Si_Mo at the (112)[1-10] STGB in C11b MoSi₂, 1.22 solute atoms per nm² / PBEsol (remark: not checked against measurements) / segregation energy from the same sort of site in bulk MoSi2 (negative if bound) (most stable site): -2.18 eV